## p(2×2)-O on Ir(111) at a quarter monolayer in fcc hollows, band of the C-C stretch of CH bonded to two C and Ir (mixed with the bend of CH bonded to two C and Ir; the higher in wavenumber of 2 such; one mode per cell) at the reacting site after the step RuCp2 → Ru(C5H5)* + C5H5*, cell area 1.0 nm²
rev-vdW-DF2 results
remark: such values missed their lab check in r2SCAN+rVV10; the product may have lower forms
harmonic normal-mode frequency: 1373 cm⁻¹

## m-HfO$_{2}$, strontium–tungsten complex (Sr$_{\mathrm{Hf}}$–W$_{\mathrm{Hf}}$), charge -1, spin 1/2, about C1 symmetry, nucleus: O with 1 W at 1.95 Å and 2 Hf at 2.14 to 2.16 Å, 1.95 Å from the atom with the most spin
HSE results
¹⁷O principal hyperfine coupling constant (smallest in magnitude): 6.91 MHz
¹⁷O principal hyperfine coupling constant (middle by magnitude): -8.57 MHz
¹⁷O A-tensor eigenvalue of largest magnitude: 9.47 MHz
A$_{iso}$^core(¹⁷O): 1.85 MHz

## MoSi$_{2}$ (molybdenum silicide) (I4/mmm), brittle cleavage along a (001) sheet of Cr solutes occupying Mo lattice sites, C11b structure, Cr sheet of 2.44 nm⁻² or 1 per 4 primitive surface cells, uncharged cell, fracture plane between atomic layers spaced 1.33 Å, Si outermost on each face
r²SCAN results
cleavage stress σ at an opening of 0.25 Å (unrelaxed): 27.1 GPa
cleavage stress σ at an opening of 0.45 Å (unrelaxed): 34.0 GPa
cleavage stress σ at an opening of 0.58 Å (unrelaxed): 34.9 GPa
cleavage stress σ at an opening of 0.65 Å (unrelaxed): 34.7 GPa
cleavage stress σ at an opening of 0.9 Å (unrelaxed): 31.4 GPa
cleavage stress σ at an opening of 1.4 Å (unrelaxed): 18.6 GPa

## a 2-atom Au cluster on β-Si3N4(10-10) with 4.5 NH2 and 4.5 NH per nm², unreacted with the surface
GGA-PBEsol results
remark: the same calculation in r2SCAN+rVV10 missed its lab check; may include a change of the surface itself
ΔE(upright or heaped − flat-lying): 0.81 eV